Computed values

Q: What does DFT-r2SCAN give for a (110)-oriented surface of magnesium dodecaboride [Fm-3m]?
A: The work function is 4.7 eV.